DFT results

Crystal	Space group	System	Method	Result	measured
CuBe₂AlTe₄	I-42m, tetragonal	point defect Hᵢ	r2SCAN, against HSE06's band edges	donor transition level below the conduction band minimum 1.72 eV; acceptor level above the VBM 0.63 eV; energy separation between the deepest defect level and the nearest band edge 0.63 eV; formation energy of H_i⁺ at the VBM 1.41 eV	-
La₂FeGaO₆	P2₁/c, monoclinic	-	HSE	site magnetic moment (max.) 4.02 μ_B; magnetization 0.00 T; energy gain of the FM state over the most stable alternative spin configuration -16 meV per magnetic atom	-
TlIn₃(BO₃)₄	R-3c, rhombohedral	(01-12)-oriented surface, atoms: as cut	r2SCAN+rVV10	semilocal ionization energy 7.17 eV; E_vac − E_CBM (semilocal DFT) 4.43 eV	-
Mn₂FeAl	Imm2, orthorhombic	-	r²SCAN	net spin moment 0.00 Bohr magnetons per atom	-
phenakite-type Be₂GeO₄	-	point defect N_O	r2SCAN, against HSE06's band edges	donor transition level below the conduction band minimum 4.86 eV; acceptor level above the VBM 3.60 eV; deepest-level depth for N 2.61 eV	-
SrY₃Ge₄	Pmmn, orthorhombic	-	r²SCAN	net spin moment 0.00 Bohr magnetons per atom	-
spinel-type Li₂MoO₄	-	ion: H, by: interstitial, directions: 1	r2SCAN (on a learned potential's structures, which DFT didn't relax again where its forces were small, with any size correction from that potential's own relaxations)	lowest energy barrier for long-range migration of interstitial H 0.13 eV	-
HgPt₄Te₃	Cm, monoclinic	-	r²SCAN	atomic volume 23.0 Å³/atom	-
La₂YMgO₅Cl	Pcca, orthorhombic	-	r2SCAN+rVV10	net spin moment 0.00 Bohr magnetons per atom	-
TiO₂-II	-	-	r2SCAN+U+rVV10	formation energy from the elements -3.31 eV atom⁻¹	TiO2 (phase not stated): formation enthalpy = -944.7 kJ/mol (298 K)
HgCd₄Te₅	R3m, rhombohedral	-	the study of doping limits (r2SCAN+rVV10, against HSE06's band edges)	n-type doping limit below the CBM -0.15 eV; p-type doping limit above the VBM -0.22 eV; lower of the two doping limits, each measured into the gap from its band edge -0.22 eV	-
Pd₅ZnAl₅	P3m1, trigonal	(01-14)-oriented surface	r²SCAN	surface energy σ 1.38 J/m²	-